Simulation summary

## Sn5S6Se4, N substituting for S (site 2 of 3) in a sheet, 1 in 12
r²SCAN results
net spin moment of the cell: 1 μB
largest spin moment on one atom: 0.765 μB

## GdKTe2 in R-3m, No. 166, neutral interstitial hydrogen atom, 28-atom supercell
DD-r2SCANH results
net spin moment of the cell: 48 μB
largest spin moment on one atom: 7.075 μB

## NaLi2LaBi2 in C2/m, Ca substituting for Na, 1 in 4
GGA-PBEsol results
remark: doubtful
net spin moment of the cell: 0.187 μB
largest spin moment on one atom: 0.023 μB

## MgO (magnesium oxide), gold substitutional on magnesium, sublattice concentration 1/16
r²SCAN results
net spin moment of the cell: 0.999 μB
largest spin moment on one atom: 0.522 μB

## alpha-K3NiO2, neutral native nickel interstitial, 24-atom supercell
r2SCAN+rVV10 results
net spin moment of the cell: 4 μB
largest spin moment on one atom: 0.841 μB

## CuHgF5 in P-1, neutral Hg-on-Cu antisite, 28-atom cell
mBEEF results
remark: doubtful: the moment doesn't fit the electron count, so bands are partly filled on this k-mesh
net spin moment of the cell: 1.717 μB
largest spin moment on one atom: 1.069 μB

## ordered In0.25Ga0.125Al0.625N in Cm, No. 8, neutral missing nitrogen atom (site 3 of 8), 32-atom supercell
r2SCAN+D3(BJ) results
remark: doubtful: the moment doesn't fit the electron count, so bands are partly filled on this k-mesh
net spin moment of the cell: 0.889 μB
largest spin moment on one atom: 0.049 μB

## ordered Mg0.5Zn0.5Al2O4 in R3m, No. 160, neutral missing aluminum atom (4-fold site), 56-atom supercell
MS0 results
net spin moment of the cell: 3 μB
largest spin moment on one atom: 0.286 μB

## BiCsO2 in C2/c, No. 15, lead substitutional on bismuth, sublattice concentration 1/8
GGA-PBEsol results
net spin moment of the cell: 1 μB
largest spin moment on one atom: 0.168 μB

## AsLi2NaO4 in Pmn2_1, No. 31, platinum substitutional on lithium, doped with 25% platinum
WC results
remark: doubtful
net spin moment of the cell: 0.194 μB
largest spin moment on one atom: 0.118 μB

## FNaO4SZn in C2/c, No. 15, neutral missing sulfur atom, 32-atom supercell
LDA results
net spin moment of the cell: 6 μB
largest spin moment on one atom: 1.528 μB

## ordered In0.125Ga0.875P0.875As0.125 in Cm, No. 8, neutral native arsenic interstitial, 32-atom supercell
r²SCAN results
net spin moment of the cell: 1 μB
largest spin moment on one atom: 0.139 μB

## rock-salt zinc oxide, vanadium substitutional on zinc, doped with 3.7% vanadium
PBEsol+U results
net spin moment of the cell: 2.926 μB
largest spin moment on one atom: 2.643 μB

## rock-salt indium monoselenide in Fm-3m, No. 225, gadolinium substitutional on indium, sublattice concentration 1/16
HSE03 results
net spin moment of the cell: 7.386 μB
largest spin moment on one atom: 6.898 μB

## Mn3ZnF8 in C222, neutral F vacancy (site 1 of 3), 36-atom cell
r2SCAN+rVV10 results
remark: not the ground state
net spin moment of the cell: 44 μB
largest spin moment on one atom: 4.442 μB

## O8Si2Sr3V in P-3m1, No. 164, neutral vanadium on the silicon site, 42-atom supercell
BEEF-vdW results
remark: doubtful
net spin moment of the cell: 8 μB
largest spin moment on one atom: 2.483 μB

## Y2SiMoO8 in C2, neutral Mo interstitial, 24-atom cell
r²SCAN results
remark: doubtful: the moment doesn't fit the electron count, so bands are partly filled on this k-mesh
net spin moment of the cell: 0.817 μB
largest spin moment on one atom: 0.880 μB

## alpha-PbO2-type tin dioxide, copper substitutional on tin, sublattice concentration 1/16
r2SCAN+rVV10 results
net spin moment of the cell: 1 μB
largest spin moment on one atom: 0.525 μB

## AgCl6KRu in P312, No. 149, neutral native potassium interstitial, 27-atom supercell
GGA-PBEsol results
net spin moment of the cell: 5 μB
largest spin moment on one atom: 0.985 μB

## AgTlSnF6 in P312, neutral Tl interstitial, 27-atom cell
TASK results
net spin moment of the cell: 0.995 μB
largest spin moment on one atom: 0.189 μB

## IrO12Y6 in R-3, No. 148, neutral native oxygen interstitial, 38-atom supercell
TASK results
net spin moment of the cell: 6 μB
largest spin moment on one atom: 1.730 μB

## ordered Ba0.5Sr0.5SO4 in P-3m1, No. 164, lanthanum substitutional on strontium, doped with 25% lanthanum
GGA-PBEsol results
remark: doubtful: the moment doesn't fit the electron count, so bands are partly filled on this k-mesh
net spin moment of the cell: 0.750 μB
largest spin moment on one atom: 0.173 μB

## Mg2C3 (magnesium sesquicarbide) in Pnnm, No. 58, sodium substitutional on magnesium, sublattice concentration 1/16
TM results
remark: doubtful: the moment doesn't fit the electron count, so bands are partly filled on this k-mesh
net spin moment of the cell: 0.767 μB
largest spin moment on one atom: 0.059 μB

## InAl5P3Sb3 in P3m1, neutral Sb vacancy (site 1 of 3), 48-atom cell
vdW-DF-cx results
remark: doubtful
net spin moment of the cell: 0.947 μB